formula; symmetry; system; theory; calculated electronic band gap [eV]
AlInSi2S6; No. 8; -; r2SCAN+rVV10; 1.4
CsKRb2Li4Te4; No. 107; -; HSE06; 3.1
hafnium germanate; No. 65; biaxially strained by +3% in the (001) plane, cell otherwise fixed; DD-r2SCANH; 3.9
NbPd; No. 51; -; rev-vdW-DF2; 0.0
C2GeSi5; No. 156; -; LDA; 0.0
TiCuAl4; No. 139; -; HSE06; 0.0
AgIn2PS2; No. 119; -; SCAN; 0.5
Al7PAs6; No. 160; -; HSE06; 2.1
WMoGe4; Cmmm; -; r²SCAN; 0.0
Ca2BN2Br; No. 166; cell parameters taken from Ca2BN2Cl; GLLB-SC; 5.9
ZnLa2N2; No. 139; -; HSE06; 0.0
CdHgZn2S4; No. 8; under uniaxial strain of +1.5% in the [010] direction, other dimensions fixed; HSE06; 2.0